Simulation summary

| formula | symmetry | functional | colour CIELAB (L*) | colour CIELAB (a*) | colour CIELAB (b*) | colour CIELAB (C*) |
|---|---|---|---|---|---|---|
| Cu5Mg | R32 | r²SCAN | 87 | 3 | 6 | 7 |
| YbNiGe2 | Immm | r²SCAN | 75 | 2 | 4 | 5 |
| NiCa3 | Cmcm | r2SCAN+rVV10 | 85 | 0.00 | 5 | 5 |
| Pd6GaAs | P4/mmm | r²SCAN | 85 | 0.00 | 0.00 | 0.00 |
| GaZr | Cmcm | r²SCAN | 70 | 6 | -1 | 6 |
| Rh6In2N | Fm-3m | r²SCAN | 81 | -2 | 12 | 12 |
| Ga4Sc3Ca | P4/mmm | r²SCAN | 80 | -1 | -3 | 3 |
| Al2Cu4TiMg | P4/mmm | r²SCAN | 76 | 3 | 0.00 | 3 |
| AlAuHf | P-62m | r²SCAN | 77 | 2 | -1 | 2 |
| AuLaAs | P63/mmc | r²SCAN | 70 | 6 | -5 | 8 |
| AgNi4Hf | F-43m | r²SCAN | 82 | 3 | 12 | 12 |
| Sc4Au5Zn | P4/mmm | r²SCAN | 76 | -4 | 11 | 12 |